According to HSE06 hybrid DFT, Ga3BP4 (I-42m) (at 12 GPa) has a calculated energy band gap of 1.7 eV.
According to EAM (force field), TaPd6Al (P4/mmm) (+2% uniaxial strain along [001]) has a V/N of 15 A^3/atom.